{"compound": "VCrSe2", "space_group": "P-3m1", "system": "(10-10) surface, 6.3 Å film", "method": "PBEsol", "remark": "not the ground state", "surface energy [J/m²]": 0.6}